DFT results

We ran r2SCAN+rVV10 on r2SCAN geometries on interstitial Mg in a-SiCN:H with 21 at.% H (Fermi level at mid-gap) (remark: not checked against measurements; the glass is a bond-switching model; no lower charge was tried; the guest binds to a flaw of the glass in some cells) and found that its equilibrium charge state is 0.00 e.